DFT results

| formula | system | theory | remark | bulk-to-segregation-site energy difference for the solute, substitutional in bulk NiAl as reference (negative = exothermic segregation) [eV] |
|---|---|---|---|---|
| substitutional Cl on the Ni sublattice at the Σ7 (321)/[-111] STGB in CsCl-type NiAl | substituting on the most open Ni site, one solute atom per 0.92 nm² | DFT (r2SCAN) | not checked against measurements | -1.58 |